Simulation summary

Q: What does r²SCAN+rVV10, corrected for spin-orbit coupling give for thallium selenide iodide (Tl6SeI4) (No. 128)?
A: The energy of formation is -0.58 eV/atom.
In experiments on Tl6SeI4 (P4/mnc), the formation enthalpy is -609.7 kJ/mol (298 K, EMF).

Q: What does revPBE+D3 give for spinel trinickel tetrasulfide (remark: D3 may have made this false)?
A: The energy of formation is -0.49 eV/atom.
Experiment gives Ni3S4 (Fd-3m) a formation enthalpy of -301.2 kJ/mol, or -0.446 eV/atom (298 K).

Task: estimate the r²SCANh result for powellite (calcium molybdenum oxide).
Answer: energy of formation -2.73 eV/atom
When CaMoO4 (I41/a) is measured, the formation enthalpy is -1546.8 kJ/mol (298 K).

Task: estimate the BEEF-vdW result for barium copper sulfide fluoride (BaCuSF) (No. 129).
Answer: energy of formation -2.13 eV/atom